Crystal & System & Theory & Remark & Quadrupole coupling C_Q of ¹¹⁵In [MHz] \\
\hline
amorphous oxide with a metal composition of In:Ga:Zn = 2:3:1 & In atom (bonded to 5 O; 3.90 Å from the defect) at an O vacancy holding one H (charge -1; as H on metal; the missing O was bonded to 1 In and 2 Ga; nearest metals Ga at 1.8 Å, Ga at 1.8 Å, In at 2.1 Å, Ga at 3.6 Å and Ga at 3.6 Å) & HSE06 on r2SCAN geometries & such values missed their lab check, which had only other elements; a learned potential made the glass; it may ionize in a larger cell; metals trap two of the electrons, and in HSE06 such forms are almost never as stable as charge +1 & -153 \\